Formula & Case & Theory & Remark & Frequency of the lowest Γ-point optical mode (negative values denote imaginary frequencies) [cm-1] \\
\hline
SnS & sheet, +1.5% biaxial strain in its plane & r²SCAN & doubtful: it relaxed to a cell whose proportions differ from the given one's by over 8% & 64.53 \\